[PET-OMat-S (machine-learned potential)] rock-salt YS [Fm-3m], Cl substituting for S, 1 in 16: ΔE_sub = 1.39 eV